crystal; case; method; remark; Ga 1s binding energy shift in the initial-state approximation, relative to the Ga mean in the pristine film [eV]; Ga 1s binding energy shift in the initial-state approximation, relative to the same atom without the defect [eV]
amorphous InGaZnO4 (cooled at 3 K/ps); "Ga atom (neighbours O at 1.81, 1.93, 1.97, 1.98 and 2.00 Å; nearest metal Zn at 3.09 Å; 3.71 Å from the defect) at interstitial H (charge +1; as a hydroxyl; nearest metals Zn at 2.4 Å, Zn at 2.5 Å, In at 2.7 Å, Ga at 2.7 Å and Zn at 2.8 Å)"; DFT (r2SCAN); "not checked against measurements; a learned potential made the glass; includes a lasting rearrangement of the glass; without the cell's charged background, about 0.2 eV higher per unit of positive charge; with the core hole its sign may differ"; -0.52; -0.27